Simulation summary

At the PBEsol+DMFT level, the (110) surface plane of Rb2NaRuF6 (rubidium sodium ruthenium fluoride) (Fm-3m) (9.0 Å thick) (remark: doubtful: the result may have an error that comes from the set-up or the analysis) shows a mass enhancement of the quasiparticles of 1.000.

According to PBEsol+DMFT, SmRh2Si2 (Fmmm) has a mass enhancement of the quasiparticles of 1.041.